| compound | case | theory | d_avg of the bonds involved in the stretching mode [Å] |
|---|---|---|---|
| Q³ α-cristobalite SiO2(101) surface (4.9 SiOH nm⁻²) | band of the O-H stretch of hydrogen-bonded OH bonded to Si (one mode per cell) at the reacting site before the step Zn-O-H* + Hf(NMe2)4 → Zn-O-Hf(NMe2)3* + HNMe2 (earlier: ZnMe2 binds at O-H and loses Me as CH4, then H2O replaces the grafted group's Me with OH, releasing CH4), 1.6 nm² cell | GGA-PBEsol | 1.033 |